Computed values

gallium antimonide (F-43m, #216), substitutional Cd on the Ga site at the Ga-core 90° Shockley partial, Burgers vector 1/6⟨112⟩, line along ⟨110⟩, glide plane (111), core structure: glide set, with the double-period reconstruction, one defect per 17.3 Å of line
functional: DFT (r2SCAN)
distance from Cd to its nearest atom (in the bulk, charge -1): 2.75 Å
Löwdin charge of Cd (in the bulk, charge -1): 1.20 e